First-principles data

Sr₂BiFeO₆ (Fm3̄m)
functional: r2SCAN+U
mean Bader basin volume (Sr): 16.8 Å³
mean Bader basin volume (Bi): 11.6 Å³
mean Bader basin volume (Fe): 7.1 Å³
mean Bader basin volume (O): 13.5 Å³

NdDy2In3Se6 (C2/m)
functional: r2SCAN+rVV10
electron effective mass: 0.68 electron masses

Zr2CoRhSb2 (Pm), 121Sb Mössbauer spectrum
functional: r2SCAN
mean isomer shift against InSb: 2.65 mm/s

VW₄Se₁₀ (R3m)
functional: r2SCAN+rVV10
sizes of spin moments (with spin-orbit coupling, V): 1.01 μB
net spin moment (with spin-orbit coupling): 0.98 μB per formula unit

C11H12Cl2N6O (P-1)
functional: r2SCAN
r2SCAN gap without the coupling: 3.12 eV

Sr3CaTa2O9 (P21/c)
functional: r2SCAN
electron density of states mass: 1.4 m_e
effective density of conduction states at 300 K: 4e+19 per cm³
distance to the next conduction band: 0.00 eV
hole mass: 14 m_e
hole density of states mass: 14 m_e
effective density of valence states at 300 K: 1.3e+21 per cm³

SrMg₂InSi (I4mm)
functional: r2SCAN
mean interband ε2 from 800 to 2500 nm: 9.5

La₂C₂Te (C2/c)
functional: r2SCAN
wavelength (dip in reflectance): 480 nm
reflectance (dip in reflectance): 18 %

Zr₃Si (P4₂/n)
functional: r2SCAN
elastic constant (C16): -1.3 GPa

W₂MoAl (P4₂/mmc)
functional: r2SCAN
resistivity times mean free path along worst axis: 15.2 ×10⁻¹⁶ Ω m²

Ag4Zn2Sn (I4/mmm)
functional: r2SCAN
states at the Fermi level: 0.29 per eV per atom

GeV₄Se₄S₄ (F4̄3m)
functional: r2SCAN
mean Bader charge (Ge): 1.14 e
mean Bader charge (V): 1.43 e
mean Bader charge (Se): -0.80 e
mean Bader charge (S): -0.91 e